formula	space group	case	functional	remark	result
CsBaLa32As30	P422, No. 89	-	DFT (r2SCAN)	-	volume 27.2 Å³ per atom
CaMnFeO4	P-6	-	r2SCAN+U	-	magnetic moment 0.14 μB per atom
HgZn2Te3	Cc, No. 9	-	hybrid DFT (HSE06)	-	calculated least direct gap 1.44 eV
PdSiS	Pca21, No. 29	-	r2SCAN+rVV10	-	formation energy -0.58 eV per atom
TiNb4Se8	P63/mmc, No. 194	-	r2SCAN+rVV10	-	calculated band gap 0.00 eV
ThGeO	I41/amd, No. 141	-	DFT (r2SCAN)	-	density 9.61 g/cm³; energy above competing phases 8 meV/atom; cohesive energy 6.65 eV/atom; states at Fermi level 0.23 per eV per atom
Bi3Al3W2Se13	P312, No. 149	treated as non-magnetic	HSE06+D3	-	volume 24.4 Å³ per atom
MgIn10Se10S6	Pnnm, No. 58	-	r2SCAN+rVV10	-	density 5.31 g/cm³; energy above competing phases 27 meV/atom; cohesive energy 3.48 eV/atom
Ag14Sb12O37	R-3, No. 148	-	DFT (r2SCAN)	-	volume 13.4 Å³ per atom
Nb4WSiB2	I4/mcm, No. 140	-	DFT (r2SCAN)	-	density 9.07 g/cm³; energy above competing phases -36 meV/atom; cohesive energy 7.07 eV/atom; states at Fermi level 0.22 per eV per atom
LiNiSn	Pnma, No. 62	-	DFT (r2SCAN)	-	shear modulus 28 GPa; Young's modulus 71 GPa
Sr7Ag24BeF48	P1	-	hybrid DFT (HSE06)	-	calculated least direct gap 0.38 eV
IrNb3Mo2Te8	P1, No. 1	(001) surface	RPBE	relaxed again to a volume 8% larger than its try's	adsorption energy of H by RPBE -0.17 eV; adsorption energy of S by RPBE -0.15 eV; adsorption energy of H less that of S by RPBE -0.02 eV
Nb2Fe3Si	P63/mmc, No. 194	-	DFT (r2SCAN)	-	density 7.89 g/cm³; cohesive energy 5.60 eV/atom; states at Fermi level 0.937 per eV per atom
Ag15CuGa8B8O32	C2, No. 5	(101) surface	DFT (r2SCAN)	may be polar	surface energy 0.57 J/m²
K7SrAl8O15N	P-1, No. 2	-	hybrid DFT (HSE06)	-	calculated least direct gap 3.81 eV; calculated band gap with spin-orbit coupling 3.81 eV
CsRh14Te2	P4/mmm, No. 123	-	r2SCAN+rVV10	-	bulk modulus 114 GPa
AlSbO4	I41md, No. 109	-	r2SCAN+rVV10	-	bulk modulus 227 GPa
Ba3Te2O7	C2/c, No. 15	-	DFT (r2SCAN)	-	calculated band gap 2.83 eV
Bi3SbTeSe3S4	Cm, No. 8	-	hybrid DFT (HSE06)	-	calculated least direct gap 1.18 eV
Sr2HfO4	Pbca, No. 61	(001) surface	the study of adsorption in HSE06 (starting from r2SCAN's structures)	-	adsorption energy of F by HSE06 0.69 eV
La4Ni15Br	R-3m	-	DFT (r2SCAN)	-	bulk modulus 86 GPa
Na2ZnB2O5	P-1	-	DFT (r2SCAN)	-	volume 12.0 Å³ per atom
Zn2GaAsS2	Imm2, No. 44	-	DFT (r2SCAN)	-	formation energy -0.78 eV per atom